Computed values

DFT-HSE06 run on model 4 of SiO2 on polar 4H-SiC surfaces, C atom (bonded to 1 N at 1.56 Å and 3 Si at 1.93 to 1.95 Å; bonded to the added N; 1.3 Å into the 4H-SiC from the interface at the Si face (0001) of 4H-SiC) at a C dangling bond (backed by three C, a C on a Si site of the top layer) with N in place of the C (charge 0; 0.9 Å into the 4H-SiC from the interface at the Si face (0001) of 4H-SiC) in a stack (remark: one small model of the interface) finished: ground-state IAO charge of C = -0.68 e